First-principles data

Formula & Space group & Case & Functional & Remark & Result \\
\hline
gaseous BCl3(OMe2) & - & name: trichloro(dimethyl ether)boron & binary-encounter-Bethe (BEB) theory on Hartree-Fock orbitals with an ωB97M-V threshold & not checked against measurements & total ionization cross section at an incident electron energy of 100 eV 17.3 Å²; total ionization cross section at an incident electron energy of 200 eV 13.7 Å²; total ionization cross section at an incident electron energy of 500 eV 8.01 Å²; total ionization cross section at an incident electron energy of 1000 eV 4.84 Å² \\
methanol adsorbed on clean Mo(110) & - & undissociated, 0.89 molecules/nm² & rev-vdW-DF2 & the same calculation in r2SCAN+rVV10 missed its lab check; at best metastable, as a reacted form is lower in r2SCAN+rVV10 & adsorption energy, negative when adsorption is favourable -0.84 eV \\
a-SiO₂ with 4.1 F/nm² & - & ligand transfer F* + Hacac → acac* + HF, which hands acac to a top Si atom (originally bonded to 3 O and 1 F), 1.45 nm^2 surface supercell & transition-state theory on r²SCAN+rVV10 & this method missed its lab check on barriers; a higher saddle may lie on the way; one patch of a glass that a learned potential made & common logarithm of the reaction frequency per free site in s⁻¹ at 150 °C, gas supplied at 1 Torr -5.2; common logarithm of the reaction frequency per free site in s⁻¹ at 250 °C, gas supplied at 1 Torr -4.3; common logarithm of the reaction frequency per free site in s⁻¹ at 350 °C, gas supplied at 1 Torr -3.7; lg(k/s⁻¹) at 150 °C, reactant already adsorbed -0.5; lg(k/s⁻¹) at 250 °C, reactant already adsorbed 1.8; lg(k/s⁻¹) at 350 °C, reactant already adsorbed 3.3 \\
F_O in amorphous In-Ga-Zn-O (In:Ga:Zn = 1:2:1) & - & original O-site coordination: Ga, In and Zn at 1.83, 2.06 and 2.19 Å, respectively & r2SCAN & a learned potential made the glass; not checked against measurements; one site in one model; may include the glass's own relaxation; in a larger cell the conduction band may take its electrons; includes a lasting rearrangement of the glass & trap depth E_c − E_t (1+/1-) -0.86 eV \\
amorphous In-Ga-Zn oxide (In:Ga:Zn = 1:1:4) & - & Ga atom (neighbours O at 1.85, 1.86 and 1.88 Å; nearest metal Zn at 2.87 Å; 1.78 Å from the defect) with the most spin in its sphere at an O vacancy (charge +1; the missing O was bonded to 1 In, 1 Ga and 2 Zn; nearest metals Ga at 1.8 Å, Zn at 2.0 Å, In at 2.5 Å, Zn at 2.6 Å and Ga at 3.2 Å) & HSE06 on r²SCAN geometries & a learned potential made the glass; this form is never the stable one in HSE06 & s contribution to the local spin moment in the PAW sphere 0.082 electrons; p-orbital spin population in the atom's PAW sphere 0.099 electrons; d contribution to the atomic spin moment inside the PAW sphere 0.010 electrons \\
gas-phase dissociative ionization e⁻ + Si(NMe2)(OH) → Si(NMe2) + OH⁺ + 2 e⁻ & - & - & ωB97M-V//ωB97X-D3(BJ) & not checked against measurements & reaction threshold energy from thermochemistry at 0 K 18.18 eV \\
β-Ga2O3 & C2/m & P on O's site, charge +2, spin 1/2, on the O site with 3 Ga at a mean 1.91 Å, about C1 symmetry, nucleus: O with 3 Ga at 1.84 to 1.99 Å, 2.87 Å from the atom with the most spin & HSE06 & this charge is never the stable one & p-orbital spin population in the atom's PAW sphere 0.045 electrons \\
Li–Hf pair (neutral atoms, isolated) & - & lowest state found, E(AB) − E(A) − E(B) & scalar-relativistic Hartree-Fock & not checked against measurements; lacks spin-orbit coupling, which matters here & V(r = 1.3 Å) 10.84 eV; V(r = 1.4 Å) 7.697 eV; V(r = 1.5 Å) 5.606 eV; V(r = 1.6 Å) 4.168 eV; V(r = 1.8 Å) 2.356 eV; V(r = 2 Å) 1.292 eV \\
Au(111)–Ir(111) junction of two fcc metals & - & bottom-up sequence, lattice matching 12:13 (surface cells), largest strain 1.5%, in-plane rotation of close-packed rows 16° per successive crystal & r²SCAN + Landauer transport & this method missed its lab check; an idealized interface & Sharvin-corrected specific resistance 0.687 fΩ m²; mean probability of electron backscattering into the lower Au for incidence from that side 22.9 %; electron reflection coefficient R (mean), top Ir side incidence 65.3 %; Landauer conductance per unit cross-sectional area 0.6413 ×10¹⁵ S/m² \\
gas-phase dissociative electron attachment e⁻ + AsHEt → AsH⁻ + C2H5 & - & - & r²SCAN-D4//ωB97X-D3(BJ) & not checked against measurements & reaction threshold energy from thermochemistry at 0 K 1.18 eV \\
amorphous In-Ga oxide (In:Ga = 2:1) & - & Ga atom (bonded to 5 O at 1.90 to 2.23 Å), defect-free, quenched sample 2 & r²SCAN with semicore states & such values missed their lab check; a learned potential made the glass & C_Q(⁷¹Ga) 10.6 MHz \\
Sm-substituted m-phase Hf₀.₅Zr₀.₅O₂ (P21/c) with a Sm cation fraction of 6.25% and a compensating O-vacancy fraction of 1.56% & - & stress-free, Hf₁₅Zr₁₅Sm₂O₆₃ SQS supercell, one configuration & HSE06 on r²SCAN+rVV10 geometries & not checked against measurements; 4f levels left out & E_HOMO − E_HOMO(polar Pca2_1 phase), anion-aligned 0.05 eV; conduction-band-minimum shift from the polar Pca21 phase's value, anion-aligned 0.53 eV \\